Ni(NH3)4(NO2)2 (C2/m): calculated and measured properties

Density
- expt.: 1.82 g/cm³ (trans, monoclinic, 295 K)
- calculated, r2SCAN+U+rVV10: 1.97 g/cm³
- calculated, r2SCAN+rVV10: 2.019 g/cm³